Calculated properties

With AM05, we obtain for B4Hf3Ti [Cmmm] an E_f of -0.37 eV atom⁻¹. With PET-OMat-S (machine-learned potential), we obtain for CdPb2Se3 [Immm] an E_f of -0.53 eV atom⁻¹. Calculations on O6Sr2TiZr [Amm2] with MACE-MPA-0+D3(BJ) (machine-learned potential) yield an E_f of -3.39 eV atom⁻¹. With PET-OMat-S (machine-learned potential), we obtain for CSi7 [Amm2] an E_f of 0.19 eV atom⁻¹. Calculations on Zr3O [P6322] with LDA yield an E_f of -1.66 eV atom⁻¹. With PBEsol, we obtain for MoReS4 [P-6m2] (remark: doubtful: it includes the strain energy of another functional's geometry) an E_f of -0.66 eV atom⁻¹. With PBE, we obtain for CNTi2 [P4/mmm] (remark: doubtful: it includes the strain energy of another functional's geometry) an E_f of -1.32 eV atom⁻¹. Calculations on Ir2CoPtAl4 [Cmmm] with r2SCAN yield an E_f of -0.94 eV atom⁻¹. Calculations on Zr2CN [Fmmm] with PBE yield an E_f of -1.52 eV atom⁻¹. With PBE, we obtain for Fe2Co7Pt [P3m1] an E_f of 0.07 eV atom⁻¹. With r2SCAN, we obtain for C5Hf2NbTa2 [Imm2] an E_f of -0.93 eV atom⁻¹. Calculations on HfWSe2Te2 [P2/m] with PBE+SOC (remark: doubtful: it includes the strain energy of another functional's geometry) yield an E_f of -0.50 eV atom⁻¹.